Computed values

Formula, Symmetry, System, Functional, Remark, Result
reaction Zr(CH3)CpCl2* + H* → ZrCpCl2* + CH4* on Al-terminated D023-ZrAl3(110), -, -, rev-vdW-DF2, this method missed its lab check, activation barrier from the separately adsorbed reactants 0.82 eV
MgAl2O4 spinel, Fd-3m, Zr on Mg's site, DD-RSH-CAM, -, "distance from the Zr atom to its nearest neighbour, O (charge +2) 1.94 Å; displacement of the Zr atom from the lattice site (charge +2) 0.00 Å; distance from the Zr atom to its nearest neighbour, O (charge +1) 2.03 Å; displacement of the Zr atom from the lattice site (charge +1) 0.03 Å; distance from the Zr atom to its nearest neighbour, O (charge 0) 2.10 Å; displacement of the Zr atom from the lattice site (charge 0) 0.03 Å"
the reaction W(CH3)6(g) + 3 chd(g) → W(s) + 3 C6H6(g) + 6 CH4(g), -, "chd: 1,3-cyclohexadiene", ωB97M(2) with measured sublimation enthalpies, the same calculation in ωB97M-V missed its lab check, reaction enthalpy at 298 K -7.91 eV
MgO, Fm-3m, "Sc_{Mg}-v_{O} complex, charge 0, spin 1/2, about C2v symmetry, nucleus: O with 5 Mg at 2.07 to 2.11 Å and 1 Sc at 2.25 Å, 2.25 Å from the atom with the most spin", hybrid DFT (HSE06), -, principal ¹⁷O hyperfine value (smallest in size) 2.09 MHz; principal ¹⁷O hyperfine value (middle in size) 2.50 MHz; principal ¹⁷O hyperfine value (largest in size) -3.08 MHz; core-polarization part of the isotropic ¹⁷O hyperfine coupling 0.81 MHz